{"formula": "SnB2O3F2", "sg": "P31m", "case": "T/K = 600", "xc": "r²SCAN+rVV10", "median heat-carrier speed in the most thermally conductive direction [km s⁻¹]": 2.4, "median τ of heat-carrying phonons along the κ_max direction [ps]": 3.0}